DFT results

Calculations on a vacuum-separated HfO2 (100) slab containing 8 cation planes and constructed from the tetragonal structure (space group P42/nmc) (indexed on a 3.6 × 3.6 × 5.2 Å cell, with 3 × (O replaced by 2 F) on each face per 37 Å² cell) with r2SCAN+rVV10 (remark: not checked against measurements; it may have no barrier to the lower form; only metastable) yield an effective coordination number (ECN) in cation layer 7, counting from the face with higher E_vac of 6.9 and an effective coordination number (ECN) in cation layer 8, counting from the face with higher E_vac of 5.8.